Simulation summary

* CsTlZnSiTe₄ (Fdd2, No. 43): HSE calculated electronic band gap 1.98 eV
* PtSnSb₂ (P-1, No. 2): HSE calculated electronic band gap 0.00 eV
* double perovskite LiSr₂ReO₆ (I4/m, No. 87): r²SCAN calculated electronic band gap 2.32 eV
* Mg₃TeO₆ (R-3, No. 148): HSE calculated electronic band gap 5.10 eV
* Cd₃FeSe₄ (Pmm2, No. 25): r²SCAN calculated electronic band gap 0.42 eV
* Pb₇Sb₂F₂₀ (P2₁/m, No. 11): r2SCAN+rVV10 calculated electronic band gap 4.88 eV
* AgAsSe2 (R-3): HSE calculated electronic band gap 1.66 eV [experiment: AgAsSe2 (rocksalt (B1), Fm-3m): band gap = 0.9 eV]
* YZr₂Pt₂AuSb₄ (Cc, No. 9): HSE calculated electronic band gap 0.86 eV
* SrNb₂O₄ (Pbcm, No. 57): r2SCANh calculated electronic band gap 1.93 eV
* PbS₂ (P-3m1, No. 164): HSE calculated electronic band gap 0.88 eV
* Ca₂Mg(CO₃)₃ (P-3c1, No. 165): DD-r2SCANH calculated electronic band gap 9.48 eV
* NaAu3Ga4S8 (C2): r2SCANh calculated electronic band gap 1.97 eV